{"formula": "Y at the Σ11 (332)[1-10] symmetric tilt grain boundary in bcc Mo", "case": "one solute atom per 0.93 nm²", "xc": "RPBE", "remark": "only its sign in r2SCAN was checked against measurements", "Rice-Wang change in the work of separation per solute atom (negative if embrittling) (solute left where the cleavage finds it) [eV]": -0.95}